Simulation summary

According to HSE06 + spin-orbit coupling, electron carriers in tetragonal KAlTe$_{2}$ in I4/mcm, no. 140 has a Seebeck coefficient at 900 K and a carrier concentration of 1e+18 cm⁻³ of -528 uV/K, a Seebeck coefficient at 900 K and a carrier concentration of 1e+19 cm⁻³ of -334 uV/K, a Seebeck coefficient at 900 K and a carrier concentration of 1e+20 cm⁻³ of -175 uV/K and a Seebeck coefficient at 900 K and a carrier concentration of 1e+21 cm⁻³ of -87 uV/K.